| Compound | Case | Method | Remark | Result |
|---|---|---|---|---|
| a free-standing (110) film of 8 cation layers cut from polar orthorhombic (Pca21) HfO2 | polar axis c, with 2 H2O taken up on each face per 36 Å² cell | r2SCAN+rVV10 | not checked against measurements; sensitive to the arrangement of H; the k-mesh can miss a band edge | energy from the valence band maximum to the vacuum level (average of both surfaces) 6.80 eV; electron affinity χ (two-surface average) 1.73 eV; calculated energy gap (counting any surface states) 5.08 eV |
| isolated slab with 12 metal-atom layers built from bulk ferroelectric Pca21 ZrO₂ in the (011) orientation | 3 adsorbed H₂O per face in a 38 Å² cell, negative face given 1 H⁺ taken from the positive face, polar direction c | r2SCAN+rVV10 | not checked against measurements; sensitive to the arrangement of H; the k-mesh can miss a band edge | ionisation potential at the positive polar surface 6.49 eV; VBM depth below the vacuum level of the negative polar face 5.99 eV; P+ surface electron affinity 2.20 eV; E_vac − E_CBM at the negative polar face 1.70 eV; calculated energy gap (counting any surface states) 4.29 eV |
| a free-standing (-101) film of 8 cation layers cut from monoclinic (P21/c) Hf0.5Zr0.5O2 | Hf and Zr in alternate planes, with 1 × (O replaced by 2 Cl) on each face per 35 Å² cell | r2SCAN+rVV10 | the same calculation in HSE06 missed its lab check; the k-mesh can miss a band edge | ionization energy from the bulk VBM averaged over both surfaces 8.99 eV |
| (100)-cut slab of B1-MgO (Fm-3m) with 8 cationic layers and vacuum on both sides | 2×2 periodicity, peroxide formed by adding 1 O to each face per 35 Å² cell | one-shot HSE06 on r2SCAN+rVV10 orbitals and geometries | this method missed its lab check; the k-mesh can miss a band edge | ionization energy from the bulk VBM averaged over both surfaces 7.25 eV |
| a free-standing (101) film of 5 cation layers cut from anatase (I41/amd) TiO2 | bare | one-shot HSE06 on r2SCAN+rVV10 orbitals and geometries | this method missed its lab check; the k-mesh can miss a band edge | ionization energy from the bulk VBM averaged over both surfaces 8.43 eV |
| isolated slab with 6 metal-atom layers built from bulk ferroelectric Pca21 Hf₀.₅Zr₀.₅O₂ in the (100) orientation | polar axis c, Hf and Zr in alternate planes, 1×2 cell, bare, doped with 1 Si for Hf per 51 Å² cell, dopants in the second cation layer at the face with the lower vacuum level before doping | r2SCAN+rVV10 | not checked against measurements; the doped film is only metastable; the k-mesh can miss a band edge | ionisation energy (face with the higher vacuum level before doping) 7.59 eV; ionisation energy (face with the lower vacuum level before doping) 7.47 eV; electron affinity (face with the higher vacuum level before doping) 3.58 eV; electron affinity (face with the lower vacuum level before doping) 3.46 eV; calculated energy gap (counting any surface states) 4.01 eV |
| a free-standing (10-10) film of 6 cation layers cut from wurtzite (P63mc) ZnO | 2×1 cell, with 1 × (3 O replaced by 2 N) on each face per 34 Å² cell | r2SCAN+rVV10 | the same calculation in HSE06 missed its lab check; the k-mesh can miss a band edge | ionization energy from the bulk VBM averaged over both surfaces 5.67 eV |
| free-standing θ-Al₂O₃(100) slab (C2/m) with 2 cation layers | indices based on a 11.8 × 2.9 × 5.6 Å unit cell, bare surfaces | r2SCAN+rVV10 | not checked against measurements; the k-mesh can miss a band edge | energy from the valence band maximum to the vacuum level (average of both surfaces) 7.37 eV; electron affinity χ (two-surface average) 2.17 eV; calculated energy gap (counting any surface states) 5.19 eV |
| (0001) slab in vacuum with 6 cation layers cleaved from bulk wurtzite AlN (space group P6_3mc) | 2×2 surface unit cell, area 33 Å², 2 Cl⁻ added to the positively charged face and an equal number of H⁺ to the negatively charged face | HSE06 on r2SCAN+rVV10 geometries | not checked against measurements; sensitive to the arrangement of H; the k-mesh can miss a band edge | ionisation potential at the positive polar surface 4.46 eV; VBM depth below the vacuum level of the negative polar face 5.56 eV; P+ surface electron affinity 3.05 eV; E_vac − E_CBM at the negative polar face 4.15 eV; calculated energy gap (counting any surface states) 1.41 eV |
| free-standing (01-11) film of 6 cation layers cut from hexagonal (P-3m1) La2O3 | Miller indices referred to a 3.9 × 3.9 × 6.1 Å cell, 2×1 surface cell, 5 HF adsorbed per 55 Å² cell on each surface | one-shot HSE06 on r2SCAN+rVV10 orbitals and geometries | this method missed its lab check; sensitive to the arrangement of H; the k-mesh can miss a band edge | ionization energy from the bulk VBM averaged over both surfaces 6.72 eV |
| free-standing rutile (P42/mnm) SnO₂(101) slab with 6 cation layers | NH substituted for O on both faces, 1 per face per 27 Å² cell | one-shot HSE06 on r2SCAN+rVV10 orbitals and geometries | this method missed its lab check; sensitive to the arrangement of H; the k-mesh can miss a band edge | ionization energy from the bulk VBM averaged over both surfaces 7.68 eV |
| freestanding (112̄0)-oriented α-Ga₂O₃ (corundum structure, R3̄c) film 3 cation layers thick | indices based on a 5.0 × 5.0 × 13.4 Å unit cell, bare surfaces | one-shot HSE06 on r2SCAN+rVV10 orbitals and geometries | this method missed its lab check; it may have no barrier to the lower form; only metastable; the k-mesh can miss a band edge | ionization energy from the bulk VBM averaged over both surfaces 9.45 eV |